Computed values

According to RPBE, the (131) surface of LaNiGe2 in Cmcm has a ΔE_H (RPBE) of -0.04 eV. According to RPBE, a CuGeTm(10-12) slab in P6$_3$mc, no. 186 has a ΔE_H (RPBE) of -0.90 eV, a ΔE_C (RPBE) of 2.24 eV and a ΔE_H* − ΔE_C* (RPBE) of -3.14 eV. At the RPBE level, a BiPtSb(010) slab in Pca2$_1$, no. 29 shows a ΔE_H (RPBE) of 0.14 eV, a RPBE adsorption energy of CO of -0.54 eV and a difference in adsorption energy (H minus CO) calculated with the RPBE functional of 0.68 eV. At the RPBE level, a MgNiSi(001) slab in P4/nmm, no. 129 shows a ΔE_H (RPBE) of -0.22 eV, a RPBE adsorption energy of CH$_3$ of 0.74 eV and a difference in adsorption energy (H minus CH$_3$) calculated with the RPBE functional of -0.96 eV.